Calculations on monoclinic Be2Zn4TeS2Se3 (Cm, no. 8) with DFT-PBEsol yield a mixing energy relative to Be2Zn4S3Se3 and Be2Zn4Te3Se3 in the P1 structure of 27.02 meV/atom.